DFT results

Crystal	Symmetry	Case	Method	Remark	Result
LuSn2	-	(001) film, t ≈ 8 Å, outermost Lu atoms replaced with Y	r2SCAN+SOC	doubtful	D(E) averaged from about 0.2 eV below to about 0.2 eV above E_F 0.455 states/eV per atom
Nb5Si3	Fmmm	point defect In_Si (site 3 of 3), site fraction 1/12	GGA-PBEsol	-	D(E) averaged from about 0.4 eV below to about 0.4 eV above E_F 0.409 states/eV per atom
YPt4Ge	-	(001) film, ca. 14 Å thick, in the ordered crystal's own setting, outermost Y sites occupied by Sc	HSE06	-	D(E) averaged from about 0.2 eV below to about 0.2 eV above E_F 0.305 states/eV per atom
Ca3Mg2Al	Cmmm	-	GGA-PBEsol	-	D(E) averaged from about 0.4 eV below to about 0.4 eV above E_F 0.725 states/eV per atom
BiSb2GaTe6	P1	point defect Te_Sb⁰ (site 2 of 2), 30 atoms/cell	HSE06+D3(BJ)	-	calculated largest energy gap near the Fermi level 0.216 eV; calculated E_LUMO − E_HOMO 0.000 eV
InGaB2N4	I-42m	neutral N vacancy, 32-atom cell, from the pure elements	PET-OMat-S (machine-learned potential)	-	E_form 1.1 eV
Au2Ag	I4/mmm	-	r2SCAN+SOC	-	V/N 17 Å^3/atom
Co2GaAl	Fm-3m	(110) surface, 6.0 Å film	HSE06	-	D(E) averaged from about 0.2 eV below to about 0.2 eV above E_F 0.349 states/eV per atom